Computed values

- Al<sub>7</sub>ScN<sub>8</sub> (Cm), O<sub>i</sub> center, chemically ordered alloy: r2SCAN with HSE06 band edges (remark: a lower state may be missing) lowest stable charge state -2 e
- zincblende boron monophosphide (F-43m), Ta<sub>i</sub> center: HSE06 (remark: a lower state may be missing; this method missed its lab check) lowest stable charge state -1 e
- diamond cubic Si (Fd-3m), interstitial Ti: r2SCAN with HSE06 band edges (remark: a lower state may be missing) lowest stable charge state 0.00 e
- rutile MgF2 (P42/mnm), interstitial As: DD-RSH-CAM (remark: a lower state may be missing; this method missed its lab check) lowest stable charge state -3 e
- InAl7N8 (Cm), interstitial Mo, an ordered alloy: DD-RSH-CAM (remark: a lower state may be missing; a further charge may be stable; this method missed its lab check) lowest stable charge state 0.00 e
- In3AlAs4 (P-43m), interstitial Cr, an ordered alloy: r2SCAN+rVV10 with HSE06 band edges (remark: a lower state may be missing; a further charge may be stable) lowest stable charge state 0.00 e
- diamond-cubic germanium, Ni<sub>Ge</sub> center: HSE06 (remark: a further charge may be stable; a charge may not be stable; this method missed its lab check) lowest stable charge state -2 e
- molybdenite (molybdenum(IV) sulfide) (P6<sub>3</sub>/mmc), F<sub>S</sub> center: HSE06 (remark: a charge may not be stable; this method missed its lab check) lowest stable charge state -1 e
- cubic gallium(III) phosphide, Si<sub>i</sub> center: DD-RSH-CAM (remark: a lower state may be missing; the guest may have taken a host atom's site; a further charge may be stable; this method missed its lab check) lowest stable charge state -2 e
- anatase titania (I4<sub>1</sub>/amd), Ru<sub>Ti</sub> center: HSE06 (remark: a charge may not be stable) lowest stable charge state -2 e
- MgO (Fm-3m), Li on Mg's site: DD-RSH-CAM (remark: a lower state may be missing; a further charge may be stable; this method missed its lab check) lowest stable charge state -1 e
- tetragonal PbTiO3 (P4mm), Ru on Ti's site: DD-RSH-CAM (remark: a charge may not be stable; a further charge may be stable) lowest stable charge state -4 e
- hexagonal boron nitride, Ni<sub>B</sub> center: r2SCAN+rVV10 with HSE06 band edges (remark: a charge may not be stable; this method missed its lab check) lowest stable charge state -2 e
- cassiterite (stannic oxide), Mo<sub>i</sub> center: r2SCAN with HSE06 band edges (remark: a lower state may be missing; a further charge may be stable) lowest stable charge state 1 e
- Si<sub>2</sub>ON<sub>2</sub> (disilicon dinitride oxide) (Cmc2<sub>1</sub>), Fe<sub>Si</sub> center: DD-RSH-CAM (remark: a charge may not be stable; the carriers may be the host's own; this method missed its lab check) lowest stable charge state -4 e
- B-tantalum(V) oxide, Sb<sub>Ta</sub> center: DD-RSH-CAM lowest stable charge state -2 e
- gallium(III) antimonide-I, P<sub>Ga</sub> center: r2SCAN+rVV10 with HSE06 band edges lowest stable charge state 0.00 e
- trigonal LN, La<sub>Li</sub> center: DD-RSH-CAM (remark: a further charge may be stable) lowest stable charge state 0.00 e
- CuAu-ordered AlGaAs<sub>2</sub> (P-4m2), Ag<sub>i</sub> center, chemically ordered alloy: r2SCAN with HSE06 band edges (remark: a lower state may be missing; the guest may have taken a host atom's site) lowest stable charge state -1 e
- rhombohedral germanium monotelluride, Ti<sub>i</sub> center: r2SCAN+rVV10 with HSE06 band edges (remark: a lower state may be missing; a further charge may be stable; this method missed its lab check) lowest stable charge state 0.00 e
- zinc-blende AlAs (F-43m), interstitial P: HSE06 (remark: a lower state may be missing; a further charge may be stable; this method missed its lab check) lowest stable charge state -1 e
- alpha-gallia (R-3c), Ni<sub>Ga</sub> center: DD-RSH-CAM (remark: a further charge may be stable; this method missed its lab check) lowest stable charge state -1 e
- ZrO<sub>2</sub> (zirconium oxide) (Pca2<sub>1</sub>), Pt<sub>Zr</sub> center: DD-RSH-CAM lowest stable charge state -4 e
- MgAl2O4 spinel (Fd-3m), interstitial Cr: HSE06 (remark: a lower state may be missing; this method missed its lab check) lowest stable charge state -1 e